Calculated properties

| Formula | Space group | Functional | Incompressibility [GPa] |
|---|---|---|---|
| Hf2Hg intermetallic | P6_3/mmc | DFT (r2SCAN) | 106 |
| ruthenium gallium arsenide Ru3GaAs2 | Pnma | r2SCAN+rVV10 | 202 |